{"formula": "the gas-phase dissociation TeOCl2⁺ → TeOCl⁺ + Cl", "xc": "ωB97M-V//ωB97X-D3(BJ)", "remark": "not checked against measurements", "0 K dissociation energy [eV]": 1.59}
{"formula": "gas-phase dissociation PhOMe⁻ (in loosely held pieces) → OPh + CH3⁻", "case": "parent molecule: anisole", "xc": "ωB97M-V//ωB97X-D3(BJ)", "remark": "not checked against measurements; the ion is at best metastable", "0 K dissociation energy [eV]": 2.25}
{"formula": "gas-phase dissociation InCl3(thf)⁺ → InCl3 + THF⁺", "case": "thf: tetrahydrofuran", "xc": "ωB97M-V//ωB97X-D3(BJ)", "remark": "not checked against measurements", "0 K dissociation energy [eV]": 0.46}
{"formula": "the gas-phase dissociation SiFClBrI⁺ → SiFBrI + Cl⁺", "xc": "ωB97M-V//ωB97X-D3(BJ)", "remark": "not checked against measurements", "0 K dissociation energy [eV]": 7.71}
{"formula": "gas-phase formation of CF₃⁺ from Te(CF₃)⁺ by elimination of atomic Te", "xc": "ωB97M-V//ωB97X-D3(BJ)", "remark": "not checked against measurements", "0 K dissociation energy [eV]": 1.85}
{"formula": "loss of H⁺ from gas-phase SiH₃(NiPr₂)⁺ leaving neutral SiH₂(NiPr₂)", "xc": "ωB97M-V//ωB97X-D3(BJ)", "remark": "not checked against measurements", "0 K dissociation energy [eV]": 9.57}
{"formula": "gas-phase dissociation SiF3(OSiMe3)⁺ → SiF2(OSiMe3) + F⁺", "xc": "ωB97M-V//ωB97X-D3(BJ)", "remark": "not checked against measurements", "0 K dissociation energy [eV]": 14.75}
{"formula": "the gas-phase dissociation Os(OH)4⁻ → Os(OH)3⁻ + OH", "xc": "ωB97M-V//ωB97X-D3(BJ)", "remark": "not checked against measurements; a ground state's spin is unsure", "0 K dissociation energy [eV]": 4.46}
{"formula": "CoI₂⁻(g) → CoI⁻(g) + I(g)", "xc": "ωB97M-V//ωB97X-D3(BJ)", "remark": "not checked against measurements; a ground state's spin is unsure", "0 K dissociation energy [eV]": 4.22}
{"formula": "gas-phase dissociation Hf(OMe)3⁻ → Hf(OMe)2⁻ + OCH3", "xc": "ωB97M-V//ωB97X-D3(BJ)", "remark": "not checked against measurements", "0 K dissociation energy [eV]": 4.95}
{"formula": "gas-phase dissociation BH2(iPr)⁺ → BH(iPr)⁺ (rearranged) + H", "xc": "ωB97M-V//ωB97X-D3(BJ)", "remark": "not checked against measurements", "0 K dissociation energy [eV]": 1.45}
{"formula": "the gas-phase dissociation Zr(NEt2)4⁻ → Zr(NEt2)3 + NEt2⁻", "xc": "ωB97M-V//ωB97X-D3(BJ)", "remark": "not checked against measurements; more diffuse functions might bind the anion more; the ion is at best metastable", "0 K dissociation energy [eV]": 2.90}
{"formula": "the gas-phase dissociation WF3(OH)⁻ → WF2(OH)⁻ + F", "xc": "ωB97M-V//ωB97X-D3(BJ)", "remark": "not checked against measurements", "0 K dissociation energy [eV]": 6.03}
{"formula": "gas-phase dissociation Si(nPr)Cl2⁺ → Si(nPr)Cl⁺ + Cl", "xc": "ωB97M-V//ωB97X-D3(BJ)", "remark": "not checked against measurements", "0 K dissociation energy [eV]": 4.60}
{"formula": "the gas-phase dissociation Mg(NHMe)2⁻ → Mg(NHMe)⁻ + NHMe", "xc": "ωB97M-V//ωB97X-D3(BJ)", "remark": "not checked against measurements", "0 K dissociation energy [eV]": 2.27}
{"formula": "gas-phase dissociation Nb(NtBu)F2⁺ → Nb(NtBu)F⁺ + F", "xc": "ωB97M-V//ωB97X-D3(BJ)", "remark": "not checked against measurements", "0 K dissociation energy [eV]": 5.60}
{"formula": "gas-phase dissociation of the loosely bound SiF₃(SH)⁻ complex into SiF₃⁻ and SH", "xc": "ωB97M-V//ωB97X-D3(BJ)", "remark": "not checked against measurements", "0 K dissociation energy [eV]": 1.67}
{"formula": "gas-phase dissociation PH(NMe2)⁻ → P(NMe2) + H⁻", "xc": "ωB97M-V//ωB97X-D3(BJ)", "remark": "not checked against measurements", "0 K dissociation energy [eV]": 3.07}
{"formula": "the gas-phase dissociation Bi(NH2)⁻ → Bi + NH2⁻", "xc": "ωB97M-V//ωB97X-D3(BJ)", "remark": "not checked against measurements", "0 K dissociation energy [eV]": 2.41}
{"formula": "gas-phase dissociation SbH2(tBu)⁺ → SbH(tBu)⁺ (rearranged) + H", "xc": "ωB97M-V//ωB97X-D3(BJ)", "remark": "not checked against measurements", "0 K dissociation energy [eV]": 2.14}
{"formula": "the gas-phase dissociation AlMe(PH3)⁺ → Al(PH3) + CH3⁺", "xc": "ωB97M-V//ωB97X-D3(BJ)", "remark": "not checked against measurements", "0 K dissociation energy [eV]": 5.96}
{"formula": "gas-phase dissociation Zr(OEt)3⁺ → Zr(OEt)2⁺ + OEt", "xc": "ωB97M-V//ωB97X-D3(BJ)", "remark": "not checked against measurements; a structure keeps a stray imaginary mode", "0 K dissociation energy [eV]": 5.01}
{"formula": "gas-phase dissociation SnCl3(O2CH)⁺ (rearranged) → SnCl3⁺ + O2CH", "xc": "ωB97M-V//ωB97X-D3(BJ)", "remark": "not checked against measurements", "0 K dissociation energy [eV]": 1.80}
{"formula": "gas-phase dissociation GeMe(OH)3⁺ → Ge(OH)3⁺ + CH3", "xc": "ωB97M-V//ωB97X-D3(BJ)", "remark": "not checked against measurements", "0 K dissociation energy [eV]": 0.98}